Computed values

Y3GaP4 (space group Pm-3m), at the lattice parameters of Y3InP4; DFT (r2SCAN); mean nearest-neighbour distance: 2.833 Å; average Ga-site bond length (6 nearest neighbors): 2.833 Å